DFT results

hybrid DFT (HSE06) predicts that ordered Zr$_{0.75}$Ti$_{0.25}$Bi in P3m1 has a bulk modulus of 91 GPa. SOGGA gives CsBrF$_{2}$ in R-3m (remark: doubtful) a hole conductivity effective mass (directional harmonic mean) of 3.269 mₑ. DFT (r2SCAN) gives MnIr$_{4}$CuGa$_{2}$ in P4/mmm a unit-cell edge length a of 4.259 Å, a c of 5.995 Å, a calculated density of 15.68 g/cm³ and an average nearest-neighbor distance of 2.599 Å. BEEF-vdW gives Sc$_{5}$Fe$_{4}$Pd in P4/mmm a density of states within about 0.2 eV of the Fermi energy of 1.003 states/eV per atom, a spin polarisation of the electronic states near the Fermi level of -39.60 % and a largest on-site spin moment of 2.109 μ_B. OFR2 gives Tl$_{3}$CdBi in P2$_{1}$/m a V/N of 28.3 Å³ per atom. DFT (PBEsol) predicts that VMoB$_{2}$ in Cm has a V/N of 9.6 Å³ per atom. DFT (LDA) predicts that HfNbF$_{6}$ in Fm-3m (under biaxial strain of +1% in the (111) plane) has a density of states within about 0.2 eV of the Fermi energy of 1.256 states/eV per atom. SevenNet-l3i5 (machine-learned potential) predicts that NbNi7 in P-6m2 has a V/N of 11.5 Å³ per atom. DFT (LDA) predicts that Co$_{4}$Zn$_{3}$Sn in I4/mmm has an elastic stiffness c33 of 271.4 GPa, an elastic stiffness c44 of 130.4 GPa, a Poisson's ratio (Voigt–Reuss–Hill average) of 0.310, a longitudinal acoustic velocity (polycrystalline average) of 5.702 km/s, an aggregate shear-wave velocity V$_{S}$ of 2.994 km/s and a Θ$_{D}$ (elastic) of 439.5 K. DFT (r2SCAN) gives Co3NiAl2 in Cm (+0.8% biaxial strain in the (100) plane) a V/N of 11.8 Å³ per atom. r²SCAN+D4 predicts that LuAlH$_{6}$ in R-3m (pressure: 6 GPa) has a calculated direct band gap of 3.208 eV. DFT (r2SCAN) gives CuHg$_{2}$GaSe$_{3}$S in P1 a calculated density of 6.790 g/cm³ and an average nearest-neighbor distance of 2.413 Å.